First-principles data

Calculations on SbAsN2O2 (space group P1) with mBEEF yield a formation energy referenced to the Cc phases of SbNO and AsNO of -9.856 meV atom⁻¹.